Formula, Case, Method, Remark, Result
monoclinic P21/c ZrO2(011), "bare, lowest termination found", r2SCAN+rVV10, not checked against measurements, surface energy 1.80 J/m²
amorphous AlOF model, "reaction Al* + 3 F* + 2 Si(CH3)3(OCH3)(g) → Al vacancy + AlF(OCH3)2(g) + 2 SiF(CH3)3(g) at a top Al atom (originally bonded to 4 F and 2 O), 1.39 nm² supercell with the surface rebuilt", rev-vdW-DF2//r2SCAN+rVV10, r2SCAN+rVV10 missed its lab check on which materials etch; one site of one small amorphous model, "overall reaction energy, normalised to the number of atoms removed 4.62 eV"